First-principles data

When CuTi2O2(PO4)2 (P21/c) is calculated with r²SCAN+U, the E_f is -2.62 eV atom⁻¹.
When NaAlP2S6 (Fdd2) is calculated with r²SCAN+rVV10, the bulk modulus K is 25 GPa.
When TaMo2Be2 (P4/mbm) is calculated with r²SCAN, the volume per atom is 12.9 Å3/atom.
When pyroxene NaMnGe2O6 is calculated with r²SCAN, the bulk modulus K is 93 GPa.
When dysprosium oxysulfate (Dy2O2(SO4)) (C2/c) is calculated with r²SCAN+rVV10 (remark: 4f levels left out), the calculated energy gap is 6.06 eV.
When SbB3O6 (C2) is calculated with HSE06, the calculated energy gap is 5.32 eV.
When Nd3Cu3Sb4 (I-43d) is calculated with HSEsol (remark: 4f moments left out), the total magnetic moment per atom is 0.00 μ_B/atom.
We ran r²SCAN on CaGa2Al2 (I4/mmm) and found that its √⟨v_F²⟩ is 7.35 10⁵ m/s, its a-axis plasma frequency is 5.16 eV, its ħω_p,b is 5.16 eV and its ω_p (E ∥ c) is 3.11 eV.
We ran r²SCAN on K4MnO4 (P-1) and found that its volume per atom is 18.1 Å3/atom.
When delafossite copper aluminum oxide (R-3m) is calculated with r²SCAN, the crystal density is 5.15 g/cm3, the E_hull (compound itself excluded from the hull) is -28 meV atom⁻¹ and the cohesive energy is 5.58 eV atom⁻¹. Measurements on it find a density of 5.104 g/cm³ (rhombohedral, X-ray).
We ran HSE06 on Gd4SiS3 (R-3m) and found that its calculated energy gap is 0.00 eV.
We ran r²SCAN on AgZn2AlO4 (I-42m) and found that its r2SCAN-BTE phonon thermal conductivity at 300 K, maximised over all directions is 4.56 W m⁻¹ K⁻¹.
When K3Al2(PO4)3 (Pna21) is calculated with r²SCAN+rVV10, the E_f is -2.75 eV atom⁻¹.
When Zr10In3Bi3 (P-62m) is calculated with Ziman's formula (on r²SCAN's electron-phonon coupling, with PBEsol's spin-orbit correction), the d ln ρ_e-ph/dT at T = 300 K (r2SCAN, SOC-corrected where applicable) is 0.350 % per K.
When Pb2Bi2Te4S (P-3m1) is calculated with AMSET without the carriers' screening of phonons (r²SCAN's bands fitted to HSE06's, with spin-orbit coupling), the AMSET electron drift mobility at T = 600 K is 69 cm² V⁻¹ s⁻¹, the n-type PF_max at 600 K calculated with AMSET is 26.3 μW/(cm K²), the AMSET-predicted Seebeck coefficient α at 600 K for 10¹⁹ cm⁻³ electron doping is -250 μV/K, the peak dimensionless figure of merit for electron carriers at 600 K with an assumed phonon thermal conductivity κ_ph is 0.50, the electron drift mobility along the second-best axis at T = 600 K from AMSET is 96 cm² V⁻¹ s⁻¹ and the polar optical phonon scattering rate of electrons in the pure crystal at 600 K is 102.4 per ps.
When ZnGaPS (R3m) is calculated with r²SCAN+rVV10, the E_f is -0.72 eV atom⁻¹.
When Nb4InC2 (Cmcm) is calculated with r²SCAN, the total magnetic moment per atom is 0.00 μ_B/atom.
When LiGa3P2Se2 (Fmm2) is calculated with r²SCAN, the volume per atom is 21.7 Å3/atom.
When Ba3SrRe2O9 (P-3m1) is calculated with Meep, on r²SCAN, the ER of the wire-grid polarizer (WGP) at 193 nm is 8.6 dB and the TM transmittance of the wire-grid polarizer at 193 nm is 58 %.
We ran Meep, on r²SCAN on NdCu4Ag (F-43m) and found that its ER of the wire-grid polarizer (WGP) at 248 nm is 25.2 dB and its TM transmittance of the wire-grid polarizer at 248 nm is 45 %.
When Ca(BrO3)2·H2O (P21/c) is calculated with r²SCAN, the total magnetic moment per atom is 0.00 μ_B/atom.
We ran r²SCANh on Ag4Bi2O5 (Pnna) and found that its high-frequency dielectric constant is 5.82, its lowest Γ-point optical vibrational wavenumber is 27 cm⁻¹ and its frequency of the highest optical mode at the Γ point (LO–TO splitting included) is 621 cm⁻¹.
We ran r²SCAN+rVV10, from the Fermi surface on MgSb2 (Immm) and found that its mean free-carrier plasma frequency ω_pl is 5.41 eV.
We ran r²SCAN on TaRu2 (Pnma) and found that its bulk modulus K is 280 GPa.